Calculated properties

Task: estimate the r2SCAN result for LuBF6 in Pbca, #61.
Answer: formation energy per atom -3.7 eV atom⁻¹

Task: estimate the r2SCAN+rVV10 result for SnCaK2Te4 in I-42m, #121.
Answer: formation energy per atom -1.1 eV atom⁻¹

Task: estimate the r2SCAN result for GaCaBa2 in Cmmm, #65.
Answer: largest local moment 0.07 μB, Js 0.03 T and abs((N_↑ − N_↓)/(N_↑ + N_↓)) at EF 5 %

Q: What does r2SCAN give for CsAu3Te2 in P-3m1 (remark: without LO-TO splitting)?
A: The ω_max(Γ) is 197 1/cm.